According to DFT-r2SCAN, Bi2 Fe1 O6 Sc1 (space group R3, #146) (remark: doubtful: it includes the strain energy of another functional's geometry) has a formation energy of -2.02 eV per atom.
According to DFT (LDA), Ti2MoVSi4 (space group Pmmm) (remark: doubtful: it includes the strain energy of another functional's geometry) has a formation energy of -0.44 eV per atom.
At the PET-MAD-S 1.6 (machine-learned potential) level, ordered Mg0.375Zn0.625Te (space group Pmm2, #25) (Pmm2 configuration, 25% heteroatomic pairs) shows a formation energy of -0.77 eV per atom.
At the SevenNet-l3i5 (machine-learned potential) level, Ag2ClBr (space group P3m1) shows a formation energy of -0.46 eV per atom.
At the DFT (LDA) level, ordered Ge0.5Sn0.5O (space group P4mm, #99) shows a formation energy of -1.42 eV per atom.
At the DFT-PBEsol level, half-Heusler HfCoBi (space group F-43m, #216) shows a formation energy of -0.43 eV per atom.
According to DFT-PBE, LiGaTi2O6 (space group P4/mmm) has a formation energy of -2.08 eV per atom.
At the SevenNet-0+D3(BJ) (machine-learned potential) level, ScCu3Ga2O6 (space group C2/m) shows a formation energy of -1.71 eV per atom.
At the PBE+U level, Cs1 F6 K1 Mn1 (space group Cmcm, #63) shows a formation energy of -2.90 eV per atom.
At the DFT-PBEsol level, Ge2SSe (space group R-3m) shows a formation energy of -0.25 eV per atom.
At the SevenNet-0 (machine-learned potential) level, Al1 Ga1 N3 Sc1 (space group I4mm, #107) shows a formation energy of -1.04 eV per atom.
At the PET-MAD-S 1.6 (machine-learned potential) level, Ge1 Nb1 Si2 Ti2 (space group P2/m, #10) shows a formation energy of -0.45 eV per atom.
According to LAK, C2 Si1 Ti2 V1 (space group P6_3mc, #186) (remark: doubtful: it includes the strain energy of another functional's geometry) has a formation energy of -0.75 eV per atom.
According to DFT-PBE, C3 Hf2 N1 Zr2 (space group R-3m, #166) (remark: doubtful: it includes the strain energy of another functional's geometry) has a formation energy of -1.17 eV per atom.
At the PET-MAD-S 1.6 (machine-learned potential) level, Hg1 S3 Zn2 (space group P3m1, #156) shows a formation energy of -0.72 eV per atom.
At the DFT-PBE level, TiGe3 (space group Pm-3n) shows a formation energy of 0.02 eV per atom.